Calculated properties

compound  space group  method  result
CsRbSnF4  I4mm  r2SCAN+rVV10  conduction-band density-of-states effective mass 0.61 mₑ; CB effective density of states at room temperature 1.2e+19 per cm³; CB1–CB2 separation 1.29 eV; m_h 2.0 mₑ; density of states effective mass of holes 3.5 mₑ; N_v at room temperature 1.7e+20 per cm³
montebrasite (LiAl(PO4)(OH))  -  DFT-r2SCAN  electron band mass 0.52 mₑ
tetragonal MnFe2  I41/amd  DFT-r2SCAN  shortest Fe–Fe bond length 2.53 Å; shortest Mn–Mn bond length 2.59 Å
monoclinic Sc4GeAs2Se  P2/m  DFT-r2SCAN  bare intraband plasma frequency ħω_p 2.32 eV; lowest principal unscreened plasma frequency 2.10 eV; energy of the lowest-lying plasmon 17.50 eV; solar absorptance α_s (opaque) 58 %; daylight transmittance of a 10 nm film 33 %; width of the hyperbolic frequency range 0.00 eV
trigonal Li3MgHg2  P-3m1  DFT-r2SCAN  width of the hyperbolic frequency range 0.00 eV; mean imaginary part of the interband dielectric function from 800 to 2500 nm 36
triclinic C26H28Cl2CuN4O8  P-1  r2SCAN+rVV10  average QTAIM charge of N -1.33 e; average QTAIM charge of H 0.14 e; average QTAIM charge of Cu 1.09 e; average QTAIM charge of C 0.45 e; average QTAIM charge of O -1.25 e; average QTAIM charge of Cl -0.66 e
cubic Rb4Pa3UO12  Im-3m  DFT-r2SCAN  heat of formation -3.3 eV atom⁻¹
monoclinic CmIBr2  C2/m  DFT-HSE06  computed E_g (direct) 4.50 eV; computed E_g (with SOC) 3.75 eV
triclinic C17H16N2  P-1  r2SCAN+rVV10  electron band mass 6.00 mₑ
monoclinic PbYbF5  C2/c  DFT-r2SCAN  computed E_g (direct) 1.20 eV; computed E_g (with SOC) 0.86 eV
monoclinic C12H12Br4O2  C2/c  r2SCAN+rVV10  heat of formation -0.1 eV atom⁻¹
rhombohedral BaSn2As2  R-3m  r2SCAN+rVV10  R(450 nm) 51 %; R(550 nm) 53 %; R(633 nm) 47 %; R(650 nm) 47 %